At the DFT (r2SCAN) level, an O atom (bonded to 1 In, 1 Ga and 2 Zn; 3.02 Å from the defect) at an O vacancy holding one H (charge +1; as H on metal; the missing O was bonded to 3 In; nearest metals In at 2.0 Å, In at 2.1 Å, In at 2.3 Å, Zn at 3.1 Å and In at 3.1 Å) in InGaZnO4 (amorphous) (remark: such values missed their lab check; a learned potential made the glass) shows a nuclear quadrupole coupling constant C_Q of ¹⁷O of -1.66 MHz and a quadrupolar asymmetry parameter η_Q of 0.64. According to transition-state theory on r2SCAN+rVV10, the reaction Ru(C6H6)(chd) → Ru(C6H6)* + chd (Ru(C6H6)(chd) = (benzene)(1,3-cyclohexadiene)ruthenium) on Cu2O(100) slab with 5.6 bridge-bonded OH per nm² (native Cu oxide model) (1.43 nm² supercell, gas pressure 10 Pa) (remark: this method missed its lab check on sticking probabilities; a lower path may exist; from a constrained structure, not a true saddle; with estimated vibrations) has a log10(r_net / s⁻¹) per site at 150 °C, competing reactions neglected of -24.0, a log10(r_net / s⁻¹) per site at 250 °C, competing reactions neglected of -19.8, a log10(r_net / s⁻¹) per site at 350 °C, competing reactions neglected of -17.0 and a log10(r_net / s⁻¹) per site at 450 °C, competing reactions neglected of -14.9. According to CCSD(T)//ωB97X-D3(BJ), e + AlFI → F + AlI+ + 2e (dissociative ionization, gas phase) (remark: not checked against measurements) has a minimum energy thermochemically required for the reaction at 0 K of 13.44 eV. According to PBE0-D3(BJ)//ωB97X-D3(BJ), the EI fragmentation pathway PbO + e⁻ → Pb⁺ + O + 2e⁻ (gas phase) (remark: not checked against measurements) has a minimum energy thermochemically required for the reaction at 0 K of 10.85 eV.